| Crystal | Symmetry | System | Method | Remark | Formation energy E_f [eV] |
|---|---|---|---|---|---|
| Hf2PdNi9 | P4/mmm | neutral Ni vacancy (site 4 of 4), 48-atom cell, from the pure elements | r2SCAN | - | 1.23 |
| Ti4CoPt3Si4 | Pm | neutral Ti-on-Pt antisite (site 3 of 3), 24-atom cell, from the pure elements | HSE06 | doubtful: it includes the strain energy of another functional's geometry | 1.58 |